DFT results

Task: estimate the r²SCAN+rVV10 result for the band of the C-H stretch of CH2 bonded to C and N (the higher in wavenumber of 2 such; one mode per cell) at the reacting site after the step O-H* + SiMe3(NEt2) → O-SiMe2(NEt2)* + CH4 on α-cristobalite SiO2(101) with 4.9 single silanols per nm² (1.6 nm² cell) (remark: the product may have lower forms).
Answer: average length of the stretching bonds 1.094 angstrom and Cartesian force constant of the bonded pair projected onto the bond axis 29.8 eV/Å²